Computed values

| Crystal | Symmetry | System | Theory | Remark | Result |
|---|---|---|---|---|---|
| rubidium potassium sodium arsenide RbK3Na2As2 | P3m1, #156 | neutral vacancy on the rubidium sublattice, calculated in a cell of 32 atoms | BEEF-vdW | doubtful | net spin moment of the cell 0.496 μB; largest spin moment on one atom 0.046 μB |
| ilmenite-type zinc metagermanate | R-3, #148 | germanium-site niobium, 1 of 8 replaced | LDA | doubtful: it includes the strain energy of another functional's geometry | substitution energy -1.22 eV |